{"compound": "Ti2Ir3Al", "space_group": "Cmmm", "method": "DFT-r2SCAN", "unscreened Drude plasma energy [eV]": 4.00, "lowest principal unscreened plasma frequency [eV]": 2.49, "ħω of the lowest plasmon [eV]": 19.71, "fraction of incident sunlight absorbed by an opaque specimen [%]": 46, "luminous transmittance of a 10 nm thick film [%]": 22, "width of the photon-energy range with hyperbolic dispersion [eV]": 0.00}
{"compound": "Ca2YScSe4", "space_group": "P2/m", "method": "DFT-r2SCAN", "unscreened Drude plasma energy [eV]": 3.99, "lowest principal unscreened plasma frequency [eV]": 3.21, "ħω of the lowest plasmon [eV]": 1.94, "width of the transparent window on the high-energy side of the plasmon [eV]": 0.00, "fraction of incident sunlight absorbed by an opaque specimen [%]": 60, "luminous transmittance of a 10 nm thick film [%]": 86}
{"compound": "SrBi", "space_group": "P63/mmc", "method": "r2SCAN+rVV10", "unscreened Drude plasma energy [eV]": 4.36, "lowest principal unscreened plasma frequency [eV]": 1.22, "ħω of the lowest plasmon [eV]": 3.31, "interband threshold energy E_ib [eV]": 1.90, "width of the transparent window on the high-energy side of the plasmon [eV]": 0.00, "fraction of incident sunlight absorbed by an opaque specimen [%]": 57}
{"compound": "NiRu2", "space_group": "Cmcm", "method": "DFT-r2SCAN", "unscreened Drude plasma energy [eV]": 4.57, "lowest principal unscreened plasma frequency [eV]": 3.89, "ħω of the lowest plasmon [eV]": 9.84, "quasi-static Q_LSPR (−ε_1/ε_2) at 633 nm": 0.32, "fraction of incident sunlight absorbed by an opaque specimen [%]": 27, "luminous transmittance of a 10 nm thick film [%]": 7}
{"compound": "ScRuRhSi", "space_group": "F-43m", "method": "DFT-r2SCAN", "unscreened Drude plasma energy [eV]": 1.52, "ħω of the lowest plasmon [eV]": 16.82, "fraction of incident sunlight absorbed by an opaque specimen [%]": 50, "luminous transmittance of a 10 nm thick film [%]": 24, "average interband dielectric loss factor ε″ over the 800–2500 nm band": 24}
{"compound": "La2Zn2In", "space_group": "Cmmm", "method": "DFT-r2SCAN", "unscreened Drude plasma energy [eV]": 3.65, "lowest principal unscreened plasma frequency [eV]": 3.20, "ħω of the lowest plasmon [eV]": 12.04, "quasi-static Q_LSPR (−ε_1/ε_2) at 633 nm": 0.10, "fraction of incident sunlight absorbed by an opaque specimen [%]": 41, "luminous transmittance of a 10 nm thick film [%]": 24}
{"compound": "Y2NiRhAl", "space_group": "Imm2", "method": "DFT-r2SCAN", "unscreened Drude plasma energy [eV]": 4.12, "lowest principal unscreened plasma frequency [eV]": 2.75, "ħω of the lowest plasmon [eV]": 13.11, "quasi-static Q_LSPR (−ε_1/ε_2) at 633 nm": 0.21, "fraction of incident sunlight absorbed by an opaque specimen [%]": 41, "luminous transmittance of a 10 nm thick film [%]": 29}
{"compound": "Sr2MgAg2Zn", "space_group": "Ibam", "method": "DFT-r2SCAN", "unscreened Drude plasma energy [eV]": 4.39, "lowest principal unscreened plasma frequency [eV]": 2.83, "ħω of the lowest plasmon [eV]": 4.61, "width of the transparent window on the high-energy side of the plasmon [eV]": 0.00, "quasi-static Q_LSPR (−ε_1/ε_2) at 633 nm": 0.84, "fraction of incident sunlight absorbed by an opaque specimen [%]": 26}
{"compound": "La2Ru2Ga3", "space_group": "P-1", "method": "DFT-r2SCAN", "unscreened Drude plasma energy [eV]": 3.14, "lowest principal unscreened plasma frequency [eV]": 2.64, "ħω of the lowest plasmon [eV]": 13.62, "fraction of incident sunlight absorbed by an opaque specimen [%]": 44, "luminous transmittance of a 10 nm thick film [%]": 22, "width of the photon-energy range with hyperbolic dispersion [eV]": 0.00}
{"compound": "ScPd2", "space_group": "C2/m", "method": "DFT-r2SCAN", "unscreened Drude plasma energy [eV]": 4.24, "lowest principal unscreened plasma frequency [eV]": 3.92, "ħω of the lowest plasmon [eV]": 9.86, "fraction of incident sunlight absorbed by an opaque specimen [%]": 48, "luminous transmittance of a 10 nm thick film [%]": 25, "width of the photon-energy range with hyperbolic dispersion [eV]": 0.00}
{"compound": "Hf3Mn2Al", "space_group": "P4/mmm", "method": "DFT-r2SCAN", "unscreened Drude plasma energy [eV]": 3.33, "lowest principal unscreened plasma frequency [eV]": 2.33, "ħω of the lowest plasmon [eV]": 18.20, "fraction of incident sunlight absorbed by an opaque specimen [%]": 47, "luminous transmittance of a 10 nm thick film [%]": 13, "width of the photon-energy range with hyperbolic dispersion [eV]": 0.00}
{"compound": "ordered BaSn0.5Ge0.5", "space_group": "Amm2", "method": "DFT-r2SCAN", "unscreened Drude plasma energy [eV]": 1.73, "lowest principal unscreened plasma frequency [eV]": 0.81, "ħω of the lowest plasmon [eV]": 10.06, "fraction of incident sunlight absorbed by an opaque specimen [%]": 60, "luminous transmittance of a 10 nm thick film [%]": 32, "width of the photon-energy range with hyperbolic dispersion [eV]": 0.00}